Computed values

BaCaNi3Ge2 (Pmma) by r2SCAN → formation enthalpy -0.45 eV/atom
Ti3C2 (P-3m1) by r2SCAN → formation enthalpy -0.85 eV/atom
VCr2B4 (Immm), no spin by r2SCAN → formation enthalpy -0.56 eV/atom
Pb2TmSbO6 (#148) by HSE06 → formation enthalpy -1.89 eV/atom
BiInSe3 (bismuth indium selenide) (#36) by rev-vdW-DF2 → formation enthalpy -0.41 eV/atom
Ba2CrO5 (barium chromium oxide) (#12) by r2SCAN → formation enthalpy -2.62 eV/atom
CaIrIn5 (P4/mmm) by r2SCAN → formation enthalpy -0.42 eV/atom
Pt13B2 (platinum boride) (#2) by LDA → formation enthalpy -0.04 eV/atom
C2F4 (tetrafluoroethene) (#14) by r2SCAN+rVV10 → formation enthalpy -1.27 eV/atom
YZrB4 (Pmmm) by r2SCAN → formation enthalpy -0.83 eV/atom
Y9Ga5S21 (yttrium gallium sulfide) (#173) by r2SCAN → formation enthalpy -1.81 eV/atom
CaCuGe2O6 (#15) by r2SCAN → formation enthalpy -1.93 eV/atom
Y5ScN6 (yttrium scandium nitride) (#12) by r2SCAN → formation enthalpy -1.96 eV/atom
CdGeSbAs (#9) by r2SCAN+rVV10 → formation enthalpy -0.05 eV/atom
Pt3Bi4Te2 (platinum bismuth telluride) (#4) by r2SCAN+rVV10 → formation enthalpy -0.33 eV/atom
PaGe3 (protactinium germanide) (#221) by r2SCAN+rVV10 → formation enthalpy -0.44 eV/atom